r2SCAN gives Bi3In5 (I4/mcm) a CIELAB a* − b* of -1.7.

r2SCAN gives Pu2ZnGa3 (P63/mmc) a CIELAB a* − b* of -4.4.

r²SCAN+rVV10 gives Ni8Mo (I4/mmm) a CIELAB a* − b* of -1.7.

r2SCAN predicts that TiCrTe4 (C2/m) has a CIELAB a* − b* of 0.8.

r2SCAN predicts that GaPt4Sc2Ge (P4/mmm) has a CIELAB a* − b* of -3.4.

r2SCAN gives Zr2Y3N4 (C2/m) a CIELAB a* − b* of -17.2.

r²SCAN+rVV10 predicts that Au4InSb3 (P-6m2) has a CIELAB a* − b* of -4.5.

r2SCAN predicts that AlZnSr2 (R3m) has a CIELAB a* − b* of -8.9.

r²SCAN+rVV10 gives Zn3AgY4 (R-3m) a CIELAB a* − b* of -1.1.

r2SCAN gives Nb2CuAl3 (P4332) a CIELAB a* − b* of 5.4.

r²SCAN+rVV10 gives Sn2MgSb2 (Cmc21) a CIELAB a* − b* of 0.9.

r2SCAN predicts that Sc2AsSe (P63/mmc) has a CIELAB a* − b* of -1.3.

r2SCAN gives monoclinic FeUGe (P21/m) a CIELAB a* − b* of -3.9.

r2SCAN gives Sr2AgIn3 (P3m1) a CIELAB a* − b* of -10.9.

r2SCAN predicts that Nb2HfC3 (P-3m1) has a CIELAB a* − b* of 8.2.

r²SCAN+rVV10 predicts that AgSn2Se3 (Immm) has a CIELAB a* − b* of -3.0.

r²SCAN+rVV10 gives Sn3Ti5 (P63/mcm) a CIELAB a* − b* of -10.6.

r2SCAN gives Sn3In (I4/mmm) a CIELAB a* − b* of -0.5.

PBEsol predicts that La8Ge5Te (I-4) (wavelength: 633, thickness: 10) has a CIELAB a* − b* of -2.0.

r²SCAN+rVV10 gives LaBiSb (Cmce) a CIELAB a* − b* of 4.7.

r2SCAN gives Mg5Pd2In4 (Pbam) a CIELAB a* − b* of -4.0.

r2SCAN predicts that TaBi6O12 (R-3) has a CIELAB a* − b* of 1.2.

r2SCAN predicts that Fe6Al2C (P4/mmm) has a CIELAB a* − b* of -5.5.

r2SCAN predicts that Ti5Mn7 (P-3m1) has a CIELAB a* − b* of -2.2.